{"compound": "In6Se5S", "system": "sheet, +1.2% biaxial strain in its plane", "method": "HSE06@PBE", "calculated band gap [eV]": 2.22}
{"compound": "wurtzite SiC", "system": "starting from the wurtzite structure", "method": "WC", "E_form [eV atom⁻¹]": -0.26, "expt.": "SiC (phase not stated): formation enthalpy = -65.3 kJ/mol (298 K, marked uncertain)"}
{"compound": "Na6LiAgS4 (sodium lithium silver sulfide)", "space_group": "C2/m", "method": "PET-MAD-S 1.6 (machine-learned potential)", "volume [A^3/atom]": 22.9}
{"compound": "InAuO (indium gold oxide)", "space_group": "Cmme", "method": "DFT (PBEsol)", "volume [A^3/atom]": 19.7}